Computed values

HSE06 on r²SCAN+rVV10 geometries gives an unsupported (110) nanosheet comprising 6 cationic layers of t-Hf0.5Zr0.5O2 (P42/nmc) (indexing cell 3.6 × 3.6 × 5.2 Å, alternate-plane Hf/Zr order, adsorbate per face: 1 O as peroxide per 26 Å²) (remark: not checked against measurements; it may have no barrier to the lower form; only metastable) a surface energy σ (mean of both faces, relative to the crystal and free O2 at 0 K) of 1.8 J/m^2, an E − E_ref (ref.: bulk monoclinic P21/c with isolated O2 at 0 K) of 622.2 meV per cation, an E_ads per O bound as peroxide (vs. bare film + O2, negative if favorable) of 0.020 eV, an absolute difference in E_vac between the top and bottom surfaces of 0.08 eV and an IE shift vs. bare film (from bulk Ev, avg. of both faces) of -0.20 eV. PBEsol on r²SCAN+rVV10 geometries predicts that a free-standing (-111) film of 6 cation layers cut from monoclinic (P21/c) ZrO2 (2×1 cell, bare) (remark: not checked against measurements) has a surface energy σ (mean of both faces) of 1.1 J/m^2, a ΔE vs. bulk monoclinic (P21/c) of 249.7 meV per cation and an absolute difference in E_vac between the top and bottom surfaces of 0.00 eV. LDA on r²SCAN+rVV10 geometries predicts that an m-HfO2 (011) slab in vacuum (P21/c, 16 cation layers) (clean slab) (remark: not checked against measurements) has a surface energy σ (mean of both faces) of 1.8 J/m^2, a ΔE vs. bulk monoclinic (P21/c) of 266.4 meV per cation and an absolute difference in E_vac between the top and bottom surfaces of 0.01 eV.